Simulation summary

TiN(111) with a mixed O/OH termination (O:OH = 2:1) filling all sites of the next N layer, C atom (bonded to 2 H, C and Al; one of 3 alike) of intact adsorbed AlEt3, θ = 1.08 nm⁻² by RPBE ΔSCF on r2SCAN+rVV10 geometries (remark: not checked against measurements; an idealized termination; the hole is probably overscreened in this small cell) → core-level C 1s binding-energy shift (relative to C bonded to 2 H, C and Al in gaseous AlEt3, after adding the adsorbate-free surface's work function) -2.30 eV